With HSE06 ΔSCF on r2SCAN+rVV10 geometries, we obtain for a surface Ge atom (bonded to 3 Ge, and to N of the adsorbate; 0.6 Å below the adsorbate-free surface's top heavy atom; one of 2 alike) beside intact adsorbed Ti(NMe2)4 on bare Ge(100) p(2×2) surface with tilted dimers (surface coverage 0.78 nm⁻²) (remark: its lab check passed, but had no case like this; a 3p hole stands in for the 3d one) a Ge 3d5/2 BE (vs. E_vac of the adsorbate-free surface, one-point calibration to experiment) of 34.00 eV and a Ge 3d5/2 chemical shift referenced to the substrate's own Ge 3d5/2 line of 0.18 eV.